Calculated properties

According to optB88-vdW//rev-vdW-DF2, the elementary step NH3* → NH2* + H* on CH2CHCH2-covered Mo(110) with 1.8 preadsorbed CH2CHCH2 per nm² (1.12 nm² of surface per periodic cell) (remark: not checked against measurements) has an energy of reaction with all species adsorbed separately of -0.98 eV.